Simulation summary

formula & space group & theory & result \\
\hline
orthorhombic ordered Ga$_{0.25}$Al$_{0.75}$P$_{0.75}$Sb$_{0.25}$ & Amm2, no. 38 & r2SCAN & volume per atom 22 Å^3/atom \\
triclinic HfAu$_{4}$Zn & P$\bar{1}$, no. 2 & optB88-vdW & theoretical E$_{g}$ 0.0 eV \\